Calculated properties

[r2SCAN meta-GGA] monoclinic CaSO₃ (P2₁/m, no. 11): electric field gradient Vzz at Ca = -1.58 ×10²¹ V/m², asymmetry parameter of the electric field gradient at Ca = 0.57, Ca NQCC (absolute value) = 1.56 MHz, highest-frequency Ca NQR line = 0.324 MHz, electric field gradient Vzz at S = -20.8 ×10²¹ V/m², asymmetry parameter of the electric field gradient at S = 0.02